Simulation summary

r2SCAN+rVV10 with HSE06 band edges gives F on Se's site in Sc3In3ZrSe8 (space group R-3m) (site 6c at 0 0 0.23, in the growth that favours it most) a formation energy with Fermi level at valence band top (charge +1) of 1.08 eV and a formation energy with Fermi level at valence band top (charge 0) of 1.36 eV.
HSE06 gives the (001) surface of V2WO6 (space group P42/mnm) (ending in VO2 over WO2, from the bulk band edges) an electron affinity of 2.59 eV.
r2SCAN gives a random substitutional alloy of Ga0.75Al1.25O3 (space group R-3c, no. 167) a volume of 8.9 Å³/atom.
r2SCAN gives a (001) slab of BiMnS2Cl (space group Pnma, no. 62) (top layer Bi, then SCl) a surface energy of 0.44 J/m2.
HSE06 predicts that a barium substitutional on cesium in CsLiHgTe2 (space group I-4m2, no. 119) has a transition level above valence band (+1/0) of 1.49 eV and a transition level below conduction band (+1/0) of 0.01 eV.
r2SCAN gives the (010) surface of Ca2Nb2O7 (space group Cmc21) (ending in O over Ca and O) a surface energy of 0.55 J/m2.
r2SCAN predicts that a neutral cerium-site vacancy in CeIr2B2 (space group Fddd, no. 70) (Ce-rich) has a unrelaxed formation energy of 3.55 eV and a change of net moment of -1.4 μB.
HSE06 on a learned potential's paths predicts that Sr migration by the vacancy mechanism in Sr2Cu3O5 (space group Cmmm) (charge: 2, path: the easiest) has a migration barrier of 2.66 eV.
r2SCAN predicts that a (112) slab of BaAgInGe2 (space group I-4m2, no. 119) (top layer Ge, then BaAgIn) has a tensile surface stress averaged over directions of 1.7 N/m.
r2SCAN+rVV10 predicts that HfVTe4 (space group P2/m, no. 10) has an exfoliation energy of 19.4 meV/Å², an exfoliation energy of 81 meV/atom, an exfoliation energy from a better stacking of 22.2 meV/Å², a layer states at Fermi level of 0.33 per eV per atom and a layer work function of 5.22 eV.
r2SCAN gives a neutral barium-site vacancy in barium iridate (space group C2/c, no. 15) (site 8f at 0.01 0.33 0.59, Ba-rich) a unrelaxed formation energy of 7.13 eV and a change of net moment of 2 μB.
r2SCAN predicts that a (100) slab of cesium tungstate (space group Pnma, no. 62) (top layer Cs, then 3 O, W and CsO, from the bulk band edges) has an electron affinity of 0.93 eV.